| Formula | Space group | Case | Theory | Remark | Result | lab value |
|---|---|---|---|---|---|---|
| alpha-Zr | P63/mmc | (0001) surface, 7.7 Å film | EAM (force field) | - | surface energy 1.53 J/m² | Zr (α (hcp), P63/mmc): mean surface energy = 1.9 J/m² |
| palladium titanium molybdenum sulfide (PdTiMoS₆) | No. 8 | two-dimensional structure, 1 layer | PBE+D3(BJ) | - | energy of formation -0.70 eV per atom | - |
| MoSi₄C₅ | No. 156 | neutral Mo-on-Si antisite defect (Mo_Si) (site 2 of 4), 40-atom cell | DFT (PBEsol) | - | density of states within about 0.4 eV of the Fermi level 0.290 states/eV per atom | - |
| Cd2ZnS2Se | Imm2 | (010) surface, 18.2 Å film | PBE+D3 | - | electron affinity 4.32 eV | - |
| gallium aluminum indium oxide (Ga₂AlInO₆) | No. 8 | - | DFT (PBE) | doubtful: it includes the strain energy of another functional's geometry | energy of formation -1.97 eV per atom | - |
| ytterbium bismuth antimonide (YbBiSb) | No. 38 | (010) facet, 9.1 Å film | r2SCAN meta-GGA | doubtful | density of states within about 0.2 eV of the Fermi level 0.867 states/eV per atom | - |
| W₂S₃Se | No. 156 | N on the S site (N_S) (site 3 of 3), 1 in 12 | PET-OMat-S+D3(BJ) (machine-learned potential) | - | substitution energy 1.86 eV | - |
| Ge₃Si₃N₈ | No. 166 | Al on the Ge site (Al_Ge), 1 in 6 | PET-OMat-S (machine-learned potential) | - | substitution energy -1.76 eV | - |
| Zr₃Cu₂Zn intermetallic | No. 227 | neutral Zn-on-Zr antisite defect (Zn_Zr), 24-atom cell, from the pure elements | DFT (PBE) | doubtful: it includes the strain energy of another functional's geometry | defect formation energy -0.13 eV | - |
| cadmium tin sulfide (CdSnS₃) | No. 155 | - | DFT (PBEsol) | - | lattice constant a 6.598 Å; lattice constant c 17.50 Å | - |
| W2Re | Fmmm | (001) surface, 19.8 Å film | DFT-LDA | - | density of states at the Fermi level 0.846 states/eV per atom | - |
| Bi₂SbGaTe₆ | No. 8 | - | DFT-LDA | doubtful: it includes the strain energy of another functional's geometry | energy of formation -0.13 eV per atom | - |